With r2SCAN molecular dynamics, we obtain for the recoil ejection of AlF from the surface of reconstructed a-Al2O3 surface with OH, further modified with 3.6 HF per nm² (kick along the outward normal to the group AlF as a whole with ligands that it shared with its neighbours, which has 5 Al-O and 1 F-Al bonds to the surface and whose Al lies 3.63 Å below the highest atom, 1.11 nm² cell at 0 K, one trajectory after a recoil of 24.94 eV, the departing fragment being the kicked atoms with any ligands that hung on them, less any that have broken away) (remark: a learned potential made the glass) a restoring (binding) force on the ejecting fragment at 52.89 fs of 4.89 eV/Å, a restoring (binding) force on the ejecting fragment at 68.97 fs of 2.15 eV/Å, a restoring (binding) force on the ejecting fragment at 90.73 fs of 1.54 eV/Å and a restoring (binding) force on the ejecting fragment at 127.37 fs of -0.59 eV/Å. With r2SCAN molecular dynamics, we obtain for the recoil ejection of HfF from the surface of initially bare monoclinic HfO2(-111), then modified (O replaced by 2 F: 5.3 per nm²) (kick along the outward normal to the group HfF as a whole, which has 3 Hf-O and 4 Hf-F bonds to the surface and whose Hf lies 1.86 Å below the highest atom, 1.31 nm² cell at 0 K, one trajectory after a recoil of 20.54 eV, the departing fragment being the kicked atoms with any ligands that hung on them, less any that have broken away) (remark: may be off, as the trajectory didn't conserve energy well) a restoring (binding) force on the ejecting fragment at 113.55 fs of 0.19 eV/Å, a restoring (binding) force on the ejecting fragment at 142.77 fs of 1.12 eV/Å, a restoring (binding) force on the ejecting fragment at 171.8 fs of -3.01 eV/Å, a restoring (binding) force on the ejecting fragment at 198.38 fs of 4.79 eV/Å and a restoring (binding) force on the ejecting fragment at 234.59 fs of 3.34 eV/Å. With r2SCAN molecular dynamics, we obtain for the recoil ejection of Si(OH)2 from the surface of α-quartz SiO2(0001) hydroxylated with 9.7 geminal silanols per nm² (kick along the outward normal to the group Si(OH)2 as a whole, which has 2 Si-O bonds to the surface and whose Si lies 1.00 Å below the highest atom, 1.44 nm² cell at 0 K, one trajectory after a recoil of 17.04 eV, the departing fragment being the kicked atoms with any ligands that hung on them, less any that have broken away) (remark: may be off, as the trajectory didn't conserve energy well) a restoring (binding) force on the ejecting fragment at 7.45 fs of 8.29 eV/Å, a restoring (binding) force on the ejecting fragment at 16.48 fs of 9.38 eV/Å, a restoring (binding) force on the ejecting fragment at 26.6 fs of 8.92 eV/Å, a restoring (binding) force on the ejecting fragment at 42.45 fs of 4.21 eV/Å, a restoring (binding) force on the ejecting fragment at 72.28 fs of 1.07 eV/Å and a restoring (binding) force on the ejecting fragment at 119.58 fs of 2.04 eV/Å. Calculations on the recoil ejection of Cl from the surface of H-passivated Si(110) (initially one H per top-layer Si) with HCl added at a coverage of 1.6 nm⁻² (kick along the outward normal to the Cl atom, which has 1 Cl-Si bond to the surface and is outermost, 1.25 nm² cell at 0 K, one trajectory after a recoil of 4.276 eV, the departing fragment being the kicked atoms with any ligands that hung on them, less any that have broken away) with r2SCAN molecular dynamics yield a restoring (binding) force on the ejecting fragment at 221.21 fs of -2.06 eV/Å. Calculations on the recoil ejection of MoH2 from the surface of initially bare Mo(110), then modified (added H: 28.6 per nm²) (kick along the outward normal to the group MoH2 as a whole, which has 6 Mo-Mo and 5 Mo-H bonds to the surface and whose Mo lies 1.59 Å below the highest atom, 0.84 nm² cell at 0 K, one trajectory after a recoil of 6.639 eV, the departing fragment being the kicked atoms with any ligands that hung on them, less any that have broken away) with r2SCAN molecular dynamics yield a restoring (binding) force on the ejecting fragment at 193.99 fs of -0.18 eV/Å. With r2SCAN molecular dynamics, we obtain for the recoil ejection of MoO from the surface of single layer of MoS2, modified by S→O substitution at 2.9 per nm² (kick along the outward normal to the group MoO as a whole with ligands that it shared with its neighbours, which has 4 Mo-S, 1 Mo-O and 2 O-Mo bonds to the surface and whose Mo lies 1.66 Å below the highest atom, 1.40 nm² cell at 0 K, one trajectory after a recoil of 19.29 eV, the departing fragment being the kicked atoms with any ligands that hung on them, less any that have broken away) a restoring (binding) force on the ejecting fragment at 9.31 fs of 11.70 eV/Å, a restoring (binding) force on the ejecting fragment at 20.25 fs of 8.28 eV/Å, a restoring (binding) force on the ejecting fragment at 32.72 fs of 0.70 eV/Å, a restoring (binding) force on the ejecting fragment at 46.12 fs of 1.33 eV/Å, a restoring (binding) force on the ejecting fragment at 60.26 fs of 2.48 eV/Å and a restoring (binding) force on the ejecting fragment at 75.11 fs of 3.68 eV/Å.